Calculated properties

Formula  Symmetry  System  Functional  Remark  Electron band mass [mₑ]
C16H4Cl4N4  P-1  +1% biaxial strain in the (001) plane  r2SCAN+D3(BJ)  doubtful  3.02
Al3In2PAs4  Imm2, No. 44  -  TASK  -  0.18